Computed values

r2SCAN+rVV10 predicts that the reaction [CHO2]* + HfCp(NMe2)3 → NMe2* + [CHO2]Hf(C5H5)(NMe2)2 (HfCp(NMe2)3 = (cyclopentadienyl)tris(dimethylamido)hafnium) at a full inhibitor layer of HCOOH (bound by HCOOH + OH* → CHO2* + H2O; 4.1 per nm²) on amorphous SiO<sub>2</sub> surface bearing 4.1 OH groups per nm² (1.45 nm² cell) (remark: not checked against measurements; one patch of a glass that a learned potential made; the slab has a lower form) has a transition-state energy referenced to the reactants at infinite separation of 0.71 eV, an activation energy from the adsorbed state of 1.38 eV, a reaction energy to the adsorbed products, relative to the separated reactants of -0.29 eV and an overall reaction energy, separated reactants to separated products of -0.69 eV.
rev-vdW-DF2//r2SCAN+rVV10 predicts that the reaction Ru(EtCp)(dmpd) → C14H19Ru* + H* (by C-H scission; Ru(EtCp)(dmpd) = (2,4-dimethylpentadienyl)(ethylcyclopentadienyl)ruthenium) at a full inhibitor layer of butanal (bound by butanal → C4H7O* + ½ H2; 3.8 per nm²), less one molecule per cell, on bare Ru(0001) (1.57 nm² cell) (remark: not checked against measurements) has a transition-state energy referenced to the reactants at infinite separation of 0.05 eV, an activation energy from the adsorbed state of 0.66 eV, a transition-state destabilization by the inhibitor (positive if raised), inhibited minus uninhibited surface at their respective best sites of 1.22 eV and a reaction energy to the adsorbed products, relative to the separated reactants of -0.71 eV.
HSE06-D3(BJ)//r2SCAN+rVV10 gives the reaction N-H* + Mo(NtBu)2(NMe2)2 → N-Mo(NtBu)2(NMe2)* + HNMe2 (Mo(NtBu)2(NMe2)2 = bis(tert-butylimido)bis(dimethylamido)molybdenum) at a full inhibitor layer of acetic acid (bound by AcOH + NH2* → C2H3O2* + NH3; 4.3 per nm²), less one molecule per cell, on amorphous Si<sub>3</sub>N<sub>4</sub> surface with 4.3 NH<sub>2</sub> nm⁻² and 4.3 NH nm⁻² (1.16 nm² cell) (remark: not checked against measurements; an unconfirmed saddle; its edge-sharing tetrahedra may be unusually reactive; one patch of a glass that a learned potential made; the slab has a lower form) a transition-state energy referenced to the reactants at infinite separation of 0.62 eV, an activation energy from the adsorbed state of 1.65 eV and a transition-state destabilization by the inhibitor (positive if raised), inhibited minus uninhibited surface at their respective best sites of 1.12 eV.